DFT results

1. Ti₃W₁₀C₁₃ in R-3m: r²SCAN ρ 13.28 g/cc, formation energy ΔEcp relative to the most competing phases 3 meV per atom, cohesion energy 7.79 eV atom⁻¹, DOS at EF 0.11 per eV per atom
2. V₂O₃(SO₄)₂ in R32: r2SCAN+rVV10 ρ 3.29 g/cc, formation energy ΔEcp relative to the most competing phases 65 meV per atom, cohesion energy 4.99 eV atom⁻¹
3. Bi₂NiO₆ in P-31m: r2SCAN+U ρ 8.41 g/cc, formation energy ΔEcp relative to the most competing phases 144 meV per atom
4. A15 Nb₃Ge: r²SCAN ρ 8.57 g/cc, formation energy ΔEcp relative to the most competing phases 50 meV per atom, cohesion energy 6.11 eV atom⁻¹, DOS at EF 1.33 per eV per atom [lab value: density 8.47 g/cm³ (β-W type, X-ray density)]
5. Pd₅PbBi in Cm: LDA ρ 13.49 g/cc, DOS at EF 0.39 per eV per atom
6. SrThPt₄ in F-43m: r²SCAN ρ 15.46 g/cc, formation energy ΔEcp relative to the most competing phases 110 meV per atom, cohesion energy 6.10 eV atom⁻¹, DOS at EF 0.22 per eV per atom
7. Ba₄Al₆O₁₃ in I-43m: GGA-PBEsol ρ 3.81 g/cc, formation energy ΔEcp relative to the most competing phases 27 meV per atom
8. Bi₃InO₆ in R-3: r2SCAN+rVV10 ρ 8.57 g/cc, formation energy ΔEcp relative to the most competing phases 67 meV per atom, cohesion energy 4.16 eV atom⁻¹
9. TaV₃O₁₀ in P4: r²SCAN ρ 4.67 g/cc, formation energy ΔEcp relative to the most competing phases 26 meV per atom, cohesion energy 6.23 eV atom⁻¹
10. RbTm₅S₈ in C2/m: r2SCAN+rVV10 ρ 5.56 g/cc, formation energy ΔEcp relative to the most competing phases 8 meV per atom
11. La₃Sc₂Sn₃ in P6₃/mcm: r2SCAN+rVV10 ρ 6.07 g/cc, formation energy ΔEcp relative to the most competing phases 70 meV per atom, cohesion energy 4.69 eV atom⁻¹, DOS at EF 0.56 per eV per atom
12. Hf₃In₂N₂ in R-3m: r²SCAN ρ 11.49 g/cc, cohesion energy 5.90 eV atom⁻¹, DOS at EF 0.515 per eV per atom
13. Ca₃BiI₃ in Pmmm: r2SCAN+rVV10 ρ 4.56 g/cc, formation energy ΔEcp relative to the most competing phases -9 meV per atom, cohesion energy 3.53 eV atom⁻¹
14. Si₄O₇Te in Cm: r2SCAN+rVV10 ρ 2.81 g/cc, formation energy ΔEcp relative to the most competing phases 60 meV per atom, cohesion energy 6.10 eV atom⁻¹
15. NbPo₂ in P6₃/mmc, spin polarisation off: r2SCAN+rVV10 ρ 9.65 g/cc, cohesion energy 4.10 eV atom⁻¹, DOS at EF 1.011 per eV per atom
16. Sr₂SbS₂ in P4/nmm: r2SCAN+rVV10 ρ 4.23 g/cc, formation energy ΔEcp relative to the most competing phases 200 meV per atom, cohesion energy 4.36 eV atom⁻¹, DOS at EF 0.38 per eV per atom
17. Ag₁₆Cd₈Ge₇RuS₃₂ in P1: r2SCANh ρ 4.81 g/cc, formation energy ΔEcp relative to the most competing phases 34 meV per atom
18. Y₃TiO₆ in R-3: r2SCAN+U ρ 4.93 g/cc, formation energy ΔEcp relative to the most competing phases 9 meV per atom
19. CaCo₂Si₂ in I4/mmm, spin polarisation off: r²SCAN ρ 4.81 g/cc, cohesion energy 4.72 eV atom⁻¹, DOS at EF 0.323 per eV per atom
20. Rh₂Th₂O₇ in Fd-3m: r²SCAN ρ 9.08 g/cc, formation energy ΔEcp relative to the most competing phases 175 meV per atom, cohesion energy 6.38 eV atom⁻¹
21. Sr2Ca2GeTe2 in Fdd2: r2SCAN+rVV10 ρ 4.40 g/cc, formation energy ΔEcp relative to the most competing phases 103 meV per atom, cohesion energy 3.86 eV atom⁻¹
22. K₂LuHfO₃N in Pmn2₁: r2SCAN+rVV10 ρ 6.97 g/cc, formation energy ΔEcp relative to the most competing phases 36 meV per atom, cohesion energy 5.92 eV atom⁻¹
23. Ca₂BiI in R-3m: r2SCAN+rVV10 ρ 4.92 g/cc, formation energy ΔEcp relative to the most competing phases 25 meV per atom, cohesion energy 3.46 eV atom⁻¹
24. HfGe in P21/m: r²SCAN ρ 11.49 g/cc, formation energy ΔEcp relative to the most competing phases 14 meV per atom, cohesion energy 5.80 eV atom⁻¹, DOS at EF 0.25 per eV per atom